First-principles data

1. chalcopyrite GaAlN2: HSE06@PBE computed band gap 4.2 eV